DFT results

ScSbO3 (R3m, #160); r2SCAN meta-GGA; largest longitudinal component of the piezoelectric stress tensor in any direction: 1.58 C/m²; highest longitudinal piezoelectric charge constant d: 25.1 pC/N; largest shear component of the piezoelectric strain tensor: 50.8 pC/N; absolute value of the hydrostatic piezoelectric charge coefficient: 9.4 pC/N; longitudinal piezoelectric g constant maximised over direction: 174 mV m/N; largest squared electromechanical coupling coefficient for thickness vibration: 17.0 %